DFT results

Formula & Space group & System & Functional & Remark & Result \\
\hline
AsCo3 & Pm-3n & - & HSE06 & - & DOS near EF (about ±0.2 eV) 0.232 states/eV per atom; spin polarisation of the electronic states near the Fermi level -45.18 %; max. atomic spin moment ms 2.047 Bohr magnetons \\
PtTa2Te6 & C2/m & - & HSE12s & - & DOS near EF (about ±0.2 eV) 0.368 states/eV per atom \\
Ag2Ge3 & P63/mmc & - & r2SCAN & doubtful: it relaxed to a cell whose proportions differ from the given one's by over 8% & DOS near EF (about ±0.2 eV) 0.433 states/eV per atom \\
RuIrO4 & Cmmm & +2% uniaxial strain along [010] & r2SCAN & - & DOS near EF (about ±0.2 eV) 0.450 states/eV per atom; axial stress under uniaxial loading (tensile positive) 8.371 GPa \\
AlCa6O2Sn & Fm-3m & - & LAK & - & DOS near EF (about ±0.2 eV) 0.542 states/eV per atom \\
BaYCuNiO5 & P4mm & - & r²SCAN-L & - & DOS near EF (about ±0.2 eV) 0.432 states/eV per atom \\
Hf2Ir5Mn & Amm2 & - & PBEsol & - & DOS near EF (about ±0.2 eV) 0.728 states/eV per atom; spin polarisation of the electronic states near the Fermi level -4.74 %; max. atomic spin moment ms 2.910 Bohr magnetons \\
Ta5W2 & C2/m & -1% biaxial strain in the (001) plane & PBEsol & - & DOS near EF (about ±0.2 eV) 0.900 states/eV per atom; elastic strain energy 3.792 meV/atom; avg. in-plane stress (+ = tension) -3.755 GPa \\